Computed values

Compound & System & Theory & Remark & Result \\
\hline
aluminum- and antimony-doped TiO2 anatase (1 Al and 1 Sb in place of titanium in 16 formula units) & most stable configuration found, fully relaxed cell, orthorhombic Pmm2 & r2SCAN+rVV10 & not checked against measurements & oxygen character of the valence-band-edge states 0.96; Ti contribution to the conduction band minimum 0.98 \\
rutile TiO2 with 3 Ga for Ti and 1 interstitial Ga in 12 formula units & lowest arrangement found, stress-free, space group P1 & r2SCAN+rVV10 & not checked against measurements; the rutile cell can't hold a distortion that may lower it & oxygen character of the valence-band-edge states 0.98; Ti contribution to the conduction band minimum 0.94; O contribution to the conduction band minimum 0.05 \\
Zn-doped anatase TiO2 (1 Zn substituting for Ti and 1 interstitial Zn per 8 formula units) & most stable configuration found, fully relaxed cell, P1 symmetry & r2SCAN+rVV10 & not checked against measurements & oxygen character of the valence-band-edge states 0.91; zinc character of the valence-band-edge states 0.05; Ti contribution to the conduction band minimum 0.94; O contribution to the conduction band minimum 0.05 \\
perovskite SrTiO3:Hf (1 Hf_Ti per 4 f.u.) & coherently strained (110) film, biaxial ε∥ = 0%, P1 symmetry & r2SCAN+rVV10 & not checked against measurements; for one orientation of the dopants & oxygen character of the valence-band-edge states 0.97; Ti contribution to the conduction band minimum 0.92; O contribution to the conduction band minimum 0.06 \\